Zn4S3Te [P3m1] was studied in AM05, where its electron effective mass equals 0.14 m0.
LaTaO4 (lanthanum orthotantalate) [P2/c] was studied in r2SCAN+rVV10, where its electron effective mass equals 1.58 m0.
Na3OBr (trisodium oxybromide) [Pm-3m] was studied in PBE+D3, where its electron effective mass equals 0.30 m0.
lonsdaleite (C) [P63/mmc] (at 6 GPa) was studied in LDA, where its electron effective mass equals 0.37 m0. Experiment gives C (diamond, Fd-3m) at ambient pressure an electron mass of 0.386 m_e (single crystal, conductivity, time-resolved cyclotron resonance).
ringwoodite (dimagnesium silicate) (+5.4% shear deformation between [001] and [110]) was studied in PBEsol, where its electron effective mass equals 0.38 m0.
hexagonal GaInO3 [P63/mmc] was studied in LDA, where its electron effective mass equals 0.19 m0.
Within PBE, Na3HF2 [C2/m] is found to have an electron effective mass of 1.02 m0.
GaInCu2O4 [C2/m] (uniaxial [001] strain of +2%) was studied in PBEsol, where its electron effective mass equals 0.46 m0.
Zr2PbSrO6 [Pmm2] (biaxially strained by -1.6% in the (010) plane) was studied in LDA (remark: doubtful), where its electron effective mass equals 1.27 m0.
AuCuCl2 [P4/mmm] was studied in PBE (remark: doubtful: the gap is so narrow that the bands may be inverted), where its electron effective mass equals 0.32 m0.
Within GLLB-SC, SnSi5C6 [C2] (at 10 gigapascals) is found to have an electron effective mass of 0.31 m0.
K2TaNbO6 [P4/mmm] was studied in WC (remark: doubtful), where its electron effective mass equals 0.40 m0.
Within PBE, In8GeSiO16 [P-1] (at 6 gigapascals) is found to have an electron effective mass of 0.21 m0.
Within PBE, SnSi3O8 [Fmm2] (at 1 gigapascals) is found to have an electron effective mass of 0.85 m0.
Within PBEsol, Ga3Al5N8 [Cm] is found to have an electron effective mass of 0.26 m0.
Within PBE, elpasolite BiNaCs2F6 [Fm-3m] is found to have an electron effective mass of 2.71 m0.
TiHf2O6 [C222] was studied in optB88-vdW, where its electron effective mass equals 1.43 m0.
cinnabar-type mercury(II) telluride was studied in LDA (remark: doubtful), where its electron effective mass equals 0.65 m0. Experimentally, HgTe (F-43m) has an electron mass of 0.031 m_e (conduction-band minimum at Gamma8).
Within PBE, MnRbCsCl4 [I4mm] (FM) (remark: doubtful) is found to have an electron effective mass of 1.54 m0.
Within WC, YScO3 (yttrium orthoscandate) [R-3c] is found to have an electron effective mass of 0.63 m0.
Li8PbO6 (octalithium plumbate) [R-3] was studied in WC, where its electron effective mass equals 0.63 m0.
Within LDA, AlBiSc2O6 [P-6m2] (at 16 gigapascals) is found to have an electron effective mass of 0.79 m0.
Within PBE, SnGe3Si2N8 [Pm] is found to have an electron effective mass of 0.30 m0.
Within BLYP, cubic perovskite strontium hafnium oxide is found to have an electron effective mass of 0.51 m0.